| compound | symmetry | method | average energy of a set of vacancies [eV] |
|---|---|---|---|
| BaLaCuZnSi2 | P3m1 | r2SCAN meta-GGA | 1.81 |
| Hf2Zr4Fe9Co3 | P-3m1 | r2SCAN meta-GGA | 2.45 |
| Au3InSn | Pmmn | r2SCAN meta-GGA | 0.45 |
| ScTiNiSi2 | Pmmn | r2SCAN meta-GGA | 2.16 |
| Nb2Ni3Si | P21/m | r2SCAN meta-GGA | 1.97 |
| Cu8Ge3 | C2/m | r2SCAN meta-GGA | 0.26 |
| IrGe2 | Fm-3m | r2SCAN meta-GGA | 1.41 |
| V3GaSi5 | P3_121 | r2SCAN meta-GGA | 2.41 |